cubic CoSe2 (space group Pa-3, #205)
functional: r2SCAN
formation energy: -0.27 eV/atom
experimental value: formation enthalpy = -92.5 kJ/mol (298.15 K, from cell measurements at 343 to 431 K, electrochemical cell)

Y2HfN3 (space group P-3m1, #164), neutral Y on the Hf site, 24-site supercell
functional: HSEsol
D(E) averaged from about 0.4 eV below to about 0.4 eV above E_F: 0.129 states/eV per atom

LiFeW2O8 (space group C2/c), Ni substituting for Fe, 1 in 4
functional: PBEsol
remark: not the ground state
calculated widest band gap in the vicinity of the Fermi level: 0.281 eV

Ba3Ga2Si4(110) surface (space group C2/m, #12), 7.9 Å slab
functional: LDA
work function: 3.38 eV

HgInPSe(11-20) surface (space group R3m, #160), 8.4 Å slab
functional: BEEF-vdW
remark: doubtful: it includes the strain energy of another functional's geometry
surface energy γ: 0.36 J m⁻²

Ag2TaPO6 (space group C2/m, #12)
functional: PBEsol
formation energy: -1.84 eV/atom

RbTiSe2, (001) film, about 8 Å thick (on the ordered crystal's own axes), with Te for the outermost Se
functional: LDA
net magnetic moment μ: 0.25 Bohr magnetons per atom

orthorhombic WB
functional: r²SCAN+rVV10
formation energy: -0.38 eV/atom
experimental value: WB (I41/amd): formation enthalpy = -17 kcal/mol (298 K)

HfAuZn4 (space group P6/mmm, #191), neutral Au vacancy defect, 36-atom host supercell, chemical potentials taken from the elemental phases
functional: SevenNet-l3i5 (machine-learned potential)
defect formation enthalpy ΔH_f: 1.63 eV

ordered InP0.75Sb0.25 (space group P1, #1), Pb substitutional on In (site 1 of 8), substituted fraction x = 1/16
functional: SevenNet-l3i5 (machine-learned potential)
energy of substitution: 0.73 eV

SrRh6Ge3Si (space group P-6m2, #187)
functional: revTPSS
D(E) averaged from about 0.4 eV below to about 0.4 eV above E_F: 0.407 states/eV per atom

InAl3P3As (space group R3m), neutral In-on-P antisite (next to 1 Al and 3 In), 32-atom cell
functional: HSE06
calculated E_gap (HOMO-LUMO): 0.000 eV

A15 Cr3Pt (space group Pm-3n, #223)
functional: HSE06
calculated band gap: 0.00 eV

V3Rh7(110) surface (space group C2/m, #12), 14.5 Å slab
functional: PBEsol
work function: 4.75 eV

Hf6TiMoC6N2 (space group Imm2)
functional: PBEsol+DMFT
max. long-lived d moment (PM state): 0.191 μ_B
max. instantaneous d moment: 1.746 μ_B
mass enhancement m*/m: 1.071

Mg2InBi (space group Pmmn, #59), Hg substitutional on In, substituted fraction x = 1/8
functional: PBEsol
remark: doubtful
energy of substitution: -0.37 eV

Ti2TaSi6 (space group C222)
functional: PBEsol
average volume per atom: 14.0 Å³/atom

Li2TeI6, neutral Li vacancy in a sheet, 63-atom cell
functional: HISS
total magnetization of the cell: 1 μ_B
highest spin moment of any atom: 0.059 μ_B

SrNi2F6 (space group P-31m), (11-20) surface, 7.8 Å film
functional: r²SCAN+rVV10
highest spin moment of any atom: 1.756 μ_B

BaRh3B2 (space group P6/mmm), Ni substituting for Rh, 1 in 18
functional: r2SCAN
D(E) averaged from about 0.4 eV below to about 0.4 eV above E_F: 0.325 states/eV per atom

YScN2 (space group C2, #5), neutral Sc vacancy defect (site 3 of 3), 36-site supercell
functional: PBEsol+SOC
remark: doubtful: the moment doesn't fit the electron count, so bands are partly filled on this k-mesh
total magnetization of the cell: 1.592 μ_B
highest spin moment of any atom: 0.187 μ_B
magnitude of the largest atomic orbital magnetic moment: 0.002 μ_B

KCuH2 (space group I-42d)
functional: AM05
elastic stiffness constant C44: 15.06 GPa
Poisson's ratio (Voigt–Reuss–Hill average): 0.288
polycrystalline P-wave velocity: 4.072 km/s
transverse sound velocity v_t of the polycrystalline aggregate: 2.222 km/s
Debye temperature from elastic constants: 310.5 K

LiH2N (space group C2/c), sheet, 2 layers
functional: rVV10
conduction band minimum below the vacuum level: 1.90 eV

BaPt3Cu2 (space group P6/mmm), neutral H interstitial, 36-atom cell, from the pure elements
functional: optB88-vdW
remark: doubtful: it includes the strain energy of another functional's geometry
defect formation enthalpy ΔH_f: 0.35 eV

Cs2MgCdSbAs (space group I2_12_12_1, #24)
functional: WC
calculated band gap: 0.38 eV

V (space group Im-3m, #229), substitutional Ag atom, substituted fraction x = 1/54
functional: r²SCAN+rVV10
D(E) averaged from about 0.4 eV below to about 0.4 eV above E_F: 1.483 states/eV per atom

LiAgIn4Se6I2 (space group P1, #1)
functional: SCAN0
calculated band gap: 2.62 eV

AuCuSn3(110) surface (space group P-1, #2), 7.6 Å slab
functional: r2SCAN
remark: doubtful: it includes the strain energy of another functional's geometry
surface energy γ: 0.49 J m⁻²

Fe5CoPt4 (space group Pmmm, #47)
functional: optB88-vdW
remark: doubtful: it includes the strain energy of another functional's geometry
formation energy: -0.14 eV/atom

V2ZnN (space group R-3m)
functional: PET-OMat-S (machine-learned potential)
elastic stiffness constant C44: 71.86 GPa
Poisson's ratio (Voigt–Reuss–Hill average): 0.262
polycrystalline P-wave velocity: 6.229 km/s
transverse sound velocity v_t of the polycrystalline aggregate: 3.535 km/s
Debye temperature from elastic constants: 513.0 K

ordered WS0.5Te1.5 (space group P-3m1, #164), Nb substitutional on W (next to 6 Te), x_Nb = 8.33%
functional: LDA
remark: doubtful
total magnetization of the cell: 0.000 μ_B
highest spin moment of any atom: 0.000 μ_B

HfCo2P2 (space group P-3m1, #164)
functional: PBEsol+DMFT
max. long-lived d moment (PM state): 0.136 μ_B
max. instantaneous d moment: 1.379 μ_B